Simulation summary

| Compound | Space group | Theory | Net moment [μB/atom] |
|---|---|---|---|
| Ti₄PdZn intermetallic | P4/mmm | r²SCAN | 0.00 |